Calculated properties

Crystal  Symmetry  Case  Functional  Remark  Result
Zn<sub>8</sub>S<sub>5</sub>Se<sub>3</sub>  P3m1  (0001) in-plane biaxial strain of +2%  PBEsol  -  directionally averaged hole effective mass (harmonic mean) 0.395 m_0; strain energy E<sub>s</sub> 6.707 meV/atom; mean biaxial stress (tension positive) 2.738 GPa
MgCdSe<sub>2</sub>  R3m  at 4.5 GPa  PBEsol+U  -  directionally averaged hole effective mass (harmonic mean) 0.319 m_0
HfZrSi2O8  Pm  -  r²SCAN  doubtful  directionally averaged hole effective mass (harmonic mean) 3.163 m_0
In<sub>5</sub>Ga<sub>3</sub>Se<sub>5</sub>S<sub>3</sub>  Pm  (001) in-plane biaxial strain of +1%  PBE+D3  doubtful: the gap is so narrow that the bands may be inverted  directionally averaged hole effective mass (harmonic mean) 0.115 m_0